Simulation summary

C_O in calcium metaphosphate (CaP₂O₆) (Cc, monoclinic) (at (0.11, 0.1, 0.54), Wyckoff 4a) was studied in DD-RSH-CAM, where its E(2+/+) - E_VBM equals 3.03 eV, its E_CBM - E(2+/+) equals 7.47 eV, its E(+/0) - E_VBM equals 5.55 eV, its donor ionization energy (+/0) equals 4.95 eV, its acceptor ionization energy (0/-) equals 6.09 eV and its E_CBM - E(0/-) equals 4.41 eV.
Within HSE06 hybrid DFT, V_As–O_As in zinc-blende gallium arsenide (remark: the host may rearrange around O_As–v_As(0); O_As–v_As(-2) can rearrange into a lower defect; the host may rearrange around O_As–v_As(-2); O_As–v_As can rearrange into a lower defect) is found to have an E(0/2-) - E_VBM of 1.18 eV and an E_CBM - E(0/2-) of 0.17 eV.
Hᵢ in N₁₂P₆SZn₄ (I-43m, cubic) was studied in DD-RSH-CAM, where its E(+/-) - E_VBM equals 4.58 eV and its E_CBM - E(+/-) equals 2.26 eV.
V_Ga–N_O in IGZO (InGaZnO₄) (P2/m, monoclinic) (ordered arrangement of the alloy atoms) was studied in r2SCAN meta-GGA (remark: the host may rearrange around N_O–v_Ga(+1); the host may rearrange around N_O–v_Ga(0)), where its E(+/0) - E_VBM equals 1.27 eV.
Ca_La in lanthanum fluorocarbonate (La(CO₃)F) (P-62m, hexagonal) was studied in HSE06 hybrid DFT (remark: further charges may be stable; The perfect crystal gains by a distortion that a defect or a carrier set off in another calculation, so it is probably unstable at 0 K, and these numbers are for the undistorted form), where its acceptor ionization energy (0/-) equals 0.64 eV and its E_CBM - E(0/-) equals 6.20 eV.
Within HSE06 hybrid DFT, Se_Cd in ordered Mg₀.₅Cd₀.₅Se (R3m, rhombohedral) is found to have an E(2+/+) - E_VBM of 0.28 eV, an E_CBM - E(2+/+) of 2.03 eV, an E(+/0) - E_VBM of 0.58 eV, a donor ionization energy (+/0) of 1.73 eV, an E(0/2-) - E_VBM of 1.83 eV and an E_CBM - E(0/2-) of 0.47 eV.
V_In in Bi₄In₂S₉ (P-3c1, trigonal) was studied in r2SCAN+rVV10 with HSE06 band edges, where its E(3+/+) - E_VBM equals 0.37 eV, its E_CBM - E(3+/+) equals 0.89 eV, its E(+/3-) - E_VBM equals 0.48 eV and its E_CBM - E(+/3-) equals 0.78 eV.
Within HSE06 hybrid DFT, K on Ba's site in Ba2TiO4 (P21/c) (site 4e at 0.31 0.16 0.07) (remark: further charges may be stable) is found to have an E(+/-) - E_VBM of 1.04 eV and an E_CBM - E(+/-) of 4.72 eV.
N_Te in zinc-blende ZnTe was studied in r2SCAN+rVV10 with HSE06 band edges, where its acceptor ionization energy (0/-) equals 0.07 eV and its E_CBM - E(0/-) equals 2.25 eV.
Li on Sn's site in Sn2O(SO4) (P-421c) (site 8e at 0.02 0.29 0.76) was studied in HSE06 hybrid DFT, where its E(+/-) - E_VBM equals 1.21 eV and its E_CBM - E(+/-) equals 3.38 eV.
N_S in AsS₂Sb₂ (C2/m, monoclinic) (atomic position 4i: 0.4, 0, 0.07) was studied in HSE06 hybrid DFT, where its acceptor ionization energy (0/-) equals 0.00 eV and its E_CBM - E(0/-) equals 0.64 eV.
Within r2SCAN with HSE06 band edges, a vanadium substitutional on Cu in Cu₂S₂SeSi (Imm2, orthorhombic) (remark: further charges may be stable) is found to have an E(2+/+) - E_VBM of 0.15 eV and an E_CBM - E(2+/+) of 1.11 eV.
Within HSE06 hybrid DFT, C_N in cubic hafnium(IV) nitride is found to have an E(+/-) - E_VBM of 0.68 eV and an E_CBM - E(+/-) of 1.27 eV.
Within HSE06 hybrid DFT, N_O in Ba₄O₁₀Zr₃ (I4/mmm, tetragonal) (Wyckoff position 4c at (0, 0.5, 0)) (remark: further charges may be stable) is found to have an E(3+/2+) - E_VBM of 1.27 eV, an E_CBM - E(3+/2+) of 3.42 eV, an E(2+/0) - E_VBM of 1.66 eV, an E_CBM - E(2+/0) of 3.03 eV, an acceptor ionization energy (0/-) of 1.92 eV and an E_CBM - E(0/-) of 2.77 eV.
Mg_Ga in luzonite-type In₀.₂₅Ga₀.₇₅N was studied in r2SCAN with HSE06 band edges, where its acceptor ionization energy (0/-) equals 0.14 eV and its E_CBM - E(0/-) equals 2.00 eV.
Within r2SCAN with HSE06 band edges, Hᵢ in CdMg₂S₃ (Fdd2, orthorhombic) is found to have an E(+/-) - E_VBM of 2.38 eV and an E_CBM - E(+/-) of 1.19 eV.
F on S's site in TiS2 (R-3m) was studied in DD-RSH-CAM, where its E(+/0) - E_VBM equals 0.74 eV and its donor ionization energy (+/0) equals 0.00 eV.
Cu on Sr's site in SrCuSb (P63/mmc) was studied in r2SCAN+rVV10 with HSE06 band edges, where its acceptor ionization energy (0/-) equals 0.01 eV and its E_CBM - E(0/-) equals 0.40 eV.
In_Cd in Ag₄CdS₇Si₂ (Cc, monoclinic) was studied in HSE06 hybrid DFT (remark: further charges may be stable), where its E(+/-) - E_VBM equals 1.75 eV and its E_CBM - E(+/-) equals 0.63 eV.
Hᵢ in orthorhombic perovskite yttrium scandate was studied in r2SCAN with HSE06 band edges (remark: further charges may be stable), where its E(+/-) - E_VBM equals 4.03 eV and its E_CBM - E(+/-) equals 2.30 eV.
Within r2SCAN meta-GGA, V_O–C_O in α-quartz silica (P3₂21, trigonal) (remark: C_O–v_O(-1) has rearranged away from the named sites; C_O–v_O(-2) has rearranged away from the named sites) is found to have an E(-/2-) - E_VBM of 5.46 eV.
Within r2SCAN with HSE06 band edges, Hᵢ in lead tetraborate (PbB₄O₇) (Pmn2₁, orthorhombic) is found to have an E(+/-) - E_VBM of 4.13 eV and an E_CBM - E(+/-) of 1.50 eV.
N vacancy in CuAu-ordered GaAlN2 (P-4m2) was studied in r2SCAN with HSE06 band edges, where its acceptor ionization energy (0/-) equals 4.08 eV and its E_CBM - E(0/-) equals 0.08 eV.
Gd_Li in ferroelectric lithium tantalate (R3c, rhombohedral) was studied in r2SCAN with HSE06 band edges (remark: further charges may be stable; 4f levels left out), where its E(2+/+) - E_VBM equals 4.88 eV and its E_CBM - E(2+/+) equals 0.50 eV.
Within DD-RSH-CAM, Tlᵢ in I₅Rb₃Tl₂ (C2/m, monoclinic) is found to have an E(+/0) - E_VBM of 3.16 eV, a donor ionization energy (+/0) of 1.65 eV, an acceptor ionization energy (0/-) of 3.79 eV and an E_CBM - E(0/-) of 1.02 eV.
C_O in antipolar orthorhombic hafnium oxide (Wyckoff position 8c at (0.13, 0.71, 0.37)) was studied in r2SCAN with HSE06 band edges, where its E(4+/3+) - E_VBM equals 2.24 eV, its E_CBM - E(4+/3+) equals 3.73 eV, its E(3+/+) - E_VBM equals 2.81 eV, its E_CBM - E(3+/+) equals 3.16 eV, its E(-/2-) - E_VBM equals 3.77 eV and its E_CBM - E(-/2-) equals 2.20 eV.
Within HSE06 hybrid DFT, In_Y in InS₆ScY₂ (R3, rhombohedral) (at (0, 0, 0.5), Wyckoff 3a) is found to have an E(2+/0) - E_VBM of 0.50 eV and an E_CBM - E(2+/0) of 2.15 eV.
Within r2SCAN with HSE06 band edges, Sᵢ in cooperite (platinum(II) sulfide) is found to have an E(2+/+) - E_VBM of 0.72 eV, an E_CBM - E(2+/+) of 0.94 eV, an E(+/0) - E_VBM of 0.74 eV and a donor ionization energy (+/0) of 0.91 eV.
Oᵢ in CrVO4-type indium phosphate (Cmcm, orthorhombic) was studied in DD-RSH-CAM (remark: further charges may be stable), where its E(0/2-) - E_VBM equals 5.13 eV and its E_CBM - E(0/2-) equals 1.49 eV.
V_Cu in Cu₂HgSSiTe₃ (Cm, monoclinic) was studied in HSE06 hybrid DFT, where its acceptor ionization energy (0/-) equals 0.02 eV and its E_CBM - E(0/-) equals 0.77 eV.
Sc vacancy in MgScGaO4 (Imma) was studied in HSE06 hybrid DFT, where its E(2-/3-) - E_VBM equals 2.28 eV and its E_CBM - E(2-/3-) equals 2.50 eV.
Sn_Sb in FePtSb₂Ti₂ (I-42d, tetragonal) was studied in r2SCAN with HSE06 band edges, where its acceptor ionization energy (0/-) equals 0.18 eV and its E_CBM - E(0/-) equals 1.41 eV.